{"compound": "NbTi5Si6", "space_group": "Immm", "system": "substitutional Ge impurity at the Si site (Ge_Si) (site 1 of 3), on 1 of 12 sublattice sites", "method": "HSE12", "DOS within ~0.4 eV of EF [states/eV per atom]": 0.362}
{"compound": "LaCu2Al3", "space_group": "P6/mmm", "method": "DFT-LDA", "DOS within ~0.4 eV of EF [states/eV per atom]": 0.338}
{"compound": "Nb12InSb3", "space_group": "Pmmm", "method": "r²SCAN", "DOS within ~0.4 eV of EF [states/eV per atom]": 0.924}
{"compound": "Pt2Te3", "space_group": "R-3c", "system": "neutral Pt vacancy, 30-atom cell", "method": "GGA-PBEsol", "DOS within ~0.4 eV of EF [states/eV per atom]": 0.471}
{"compound": "WTiSi3C5", "space_group": "P3m1", "system": "neutral Si vacancy (V_Si) (site 3 of 3), 40-atom host supercell", "method": "HSE", "DOS within ~0.4 eV of EF [states/eV per atom]": 0.207}
{"compound": "ordered Sc7Hf0.5Ti0.5", "space_group": "Amm2", "system": "neutral C in an interstitial position (C_i), 32-atom host supercell", "method": "HSE", "DOS within ~0.4 eV of EF [states/eV per atom]": 1.177}
{"compound": "W2Mo2GeSi7", "space_group": "Cm", "system": "neutral Mo vacancy (V_Mo), 36-atom host supercell", "method": "HSE", "DOS within ~0.4 eV of EF [states/eV per atom]": 0.088}
{"compound": "MgW4Ir5", "space_group": "P4/mmm", "system": "substitutional Ta impurity at the W site (Ta_W) (site 1 of 2), on 1 of 16 sublattice sites", "method": "GGA-PBEsol", "remark": "doubtful", "DOS within ~0.4 eV of EF [states/eV per atom]": 0.598}
{"compound": "PdNi2B", "space_group": "Cmcm", "method": "r²SCAN", "DOS within ~0.4 eV of EF [states/eV per atom]": 0.686}
{"compound": "CaBi", "space_group": "P4/mmm", "method": "HSE", "DOS within ~0.4 eV of EF [states/eV per atom]": 0.297}
{"compound": "LaNiRuGe2", "space_group": "I-4m2", "system": "neutral Ge-on-Ni antisite (Ge_Ni), 25-atom host supercell", "method": "GGA-PBEsol", "DOS within ~0.4 eV of EF [states/eV per atom]": 0.682}
{"compound": "CaYPd5Si2", "space_group": "P4/mmm", "system": "neutral Pd self-interstitial (Pd_i), 36-atom host supercell", "method": "GGA-PBEsol", "DOS within ~0.4 eV of EF [states/eV per atom]": 0.426}
{"compound": "YRuIn3", "space_group": "Pm-3m", "system": "neutral Y vacancy (V_Y), 30-atom host supercell", "method": "GGA-PBEsol", "DOS within ~0.4 eV of EF [states/eV per atom]": 0.507}
{"compound": "Sc4AgZn2Al", "space_group": "R-3m", "system": "neutral Zn vacancy (V_Zn), 32-atom host supercell", "method": "r2SCAN+D3(BJ)-ATM", "DOS within ~0.4 eV of EF [states/eV per atom]": 0.736}
{"compound": "MnCoB2", "space_group": "Pmc2_1", "system": "neutral Mn vacancy (V_Mn), 32-atom host supercell", "method": "BEEF-vdW", "DOS within ~0.4 eV of EF [states/eV per atom]": 0.698, "spin polarization around the Fermi energy [%]": -34.31, "total spin moment ms of the cell [Bohr magnetons]": 13.92, "largest local magnetic moment (spin contribution) [Bohr magnetons]": 1.941}
{"compound": "NiCu2Sn4", "space_group": "R-3m", "system": "Co substituting for Cu, 1 in 8", "method": "DFT-LDA", "DOS within ~0.4 eV of EF [states/eV per atom]": 0.440}
{"compound": "Sc5PdGa4", "space_group": "P4/mmm", "method": "r2SCAN+D3(BJ)-ATM", "DOS within ~0.4 eV of EF [states/eV per atom]": 0.496}
{"compound": "Pt5S4Se3Te3", "space_group": "P1", "method": "rMS-RPBEl", "DOS within ~0.4 eV of EF [states/eV per atom]": 0.237}
{"compound": "Ti2ZnN", "space_group": "P63/mmc", "system": "H substituting for N, 1 in 8", "method": "HSE", "DOS within ~0.4 eV of EF [states/eV per atom]": 0.396}
{"compound": "Ca2ScRh7P3", "space_group": "I-4m2", "system": "neutral P vacancy (V_P) (4-fold site), 26-atom host supercell", "method": "r²SCAN", "DOS within ~0.4 eV of EF [states/eV per atom]": 0.629}
{"compound": "HfFeIn5", "space_group": "Pmmm", "system": "neutral Hf-on-Fe antisite (Hf_Fe), 28-atom host supercell", "method": "r2SCAN+rVV10", "DOS within ~0.4 eV of EF [states/eV per atom]": 0.454, "spin polarization around the Fermi energy [%]": -8.54, "total spin moment ms of the cell [Bohr magnetons]": 2.362, "largest local magnetic moment (spin contribution) [Bohr magnetons]": 2.469}
{"compound": "beta-NiAl", "system": "substitutional Hf impurity at the Ni site (Hf_Ni), on 1 of 16 sublattice sites", "method": "r2SCAN-L", "DOS within ~0.4 eV of EF [states/eV per atom]": 0.537}
{"compound": "YPdGe2", "space_group": "C2/m", "method": "r2SCAN+rVV10", "DOS within ~0.4 eV of EF [states/eV per atom]": 0.322}
{"compound": "Ni5Ga2Si", "space_group": "I4/mmm", "method": "AM05", "remark": "doubtful: the average over energy may be far from the value at the Fermi level itself, and can even change the other way", "DOS within ~0.4 eV of EF [states/eV per atom]": 0.595}
{"compound": "MnAl", "space_group": "Pm-3m", "system": "substitutional Pd impurity at the Al site (Pd_Al), on 1 of 16 sublattice sites", "method": "r²SCAN", "DOS within ~0.4 eV of EF [states/eV per atom]": 0.530, "spin polarization around the Fermi energy [%]": -37.84, "total spin moment ms of the cell [Bohr magnetons]": 53.66, "largest local magnetic moment (spin contribution) [Bohr magnetons]": 3.539}
{"compound": "Mn3FeNi12", "space_group": "Cmmm", "method": "r²SCAN", "DOS within ~0.4 eV of EF [states/eV per atom]": 0.539, "spin polarization around the Fermi energy [%]": -33.79, "largest local magnetic moment (spin contribution) [Bohr magnetons]": 3.635}
{"compound": "Sc8C3O", "space_group": "R-3m", "system": "substitutional In impurity at the Sc site (In_Sc) (next to 3 C), on 1 of 16 sublattice sites", "method": "GGA-PBEsol", "DOS within ~0.4 eV of EF [states/eV per atom]": 0.712}
{"compound": "TiCu3Al2", "space_group": "P6_3/mmc", "system": "substitutional In impurity at the Al site (In_Al), on 1 of 12 sublattice sites", "method": "vdW-DF3-opt1", "DOS within ~0.4 eV of EF [states/eV per atom]": 0.475}
{"compound": "Cr3N2", "space_group": "R-3c", "method": "r²SCAN", "DOS within ~0.4 eV of EF [states/eV per atom]": 0.978}
{"compound": "CaPd2Ag4", "space_group": "I4/mmm", "system": "neutral Pd-on-Ag antisite (Pd_Ag), 28-atom host supercell", "method": "HSE", "DOS within ~0.4 eV of EF [states/eV per atom]": 0.258}
{"compound": "Ni3InSnSe2", "space_group": "R-3m", "system": "Te substituting for Se, 1 in 8", "method": "HSE", "DOS within ~0.4 eV of EF [states/eV per atom]": 0.306}
{"compound": "Hf3NbS8", "space_group": "P-3m1", "system": "neutral S vacancy (V_S) (site 2 of 4), 36-atom host supercell", "method": "HSE06+D3(BJ)", "DOS within ~0.4 eV of EF [states/eV per atom]": 0.146}